Computed values

Compound; Space group; System; Functional; Remark; Electron affinity (EA) [eV]
(100) Ga3Al2P2As3 surface; No. 44; 8.0 Å film; r²SCAN+D3(BJ); doubtful: the k-points may have missed a band edge, or a crossing of bands; 4.0